Computed values

Within HSE06 ΔSCF on r2SCAN+rVV10 geometries, a C atom (in a molecule with no bond to the surface; bonded to O and Mo; one of 6 alike) of intact adsorbed Mo(CO)6 on am-SiO2 with a surface OH concentration of 4.1 per nm² (coverage 0.69 per nm²) (remark: its lab check passed, but had no case like this; one small patch, and a learned potential made the glass; the surface is metastable, as it has a lower form) is found to have a core-level C 1s binding energy (from the vacuum level of the adsorbate-free surface, calibrated to one measured line) of 293.16 eV.